## Sc6O [P-31m], -3% uniaxial strain along [0001]
HSE06 hybrid DFT results
atomic volume: 20.7 Å3/atom

## HfLu2Au [P4/mmm]
DFT (PBEsol) results
atomic volume: 22.5 Å3/atom

## tetragonal SnGe3 [P-4m2, No. 115]
GFN1-xTB (tight binding) results
atomic volume: 26.1 Å3/atom

## rhombohedral In4PSb3 [R3m, No. 160], (0001)-plane biaxial strain: -4.5%
HSE06 hybrid DFT results
atomic volume: 30.6 Å3/atom

## orthorhombic MoCuAl [Fmmm, No. 69]
HSE06 hybrid DFT results
atomic volume: 14.2 Å3/atom

## PbSnSeTe [R3m]
PET-OMAD-S (machine-learned potential) results
atomic volume: 29.7 Å3/atom

## orthorhombic Y2Co2In [Immm, No. 71]
PET-OMat-S (machine-learned potential) results
atomic volume: 20.0 Å3/atom

## CsKMg2As2 [P4mm]
r2SCAN meta-GGA results
atomic volume: 29.5 Å3/atom

## orthorhombic SrLaFe [Cmcm, No. 63]
DFT (PBEsol) results
atomic volume: 31.4 Å3/atom

## rhombohedral InGa4P3As2 [R3m, No. 160]
GFN1-xTB (tight binding) results
atomic volume: 23.4 Å3/atom

## tetragonal In2B3N5 [I-4m2, No. 119], at 2 gigapascals
r2SCAN meta-GGA results
atomic volume: 9.0 Å3/atom

## orthorhombic AgSbS3 [Cmcm, No. 63]
DFT (PBEsol) results
atomic volume: 21.1 Å3/atom